Computed values

monoclinic CuMgCdInSe4 in Pc was studied in r2SCAN+rVV10, where its volume per atom equals 25.7 Å3/atom.

hexagonal InAlSe2S in P6_1 was studied in r2SCAN meta-GGA, where its volume per atom equals 25.8 Å3/atom.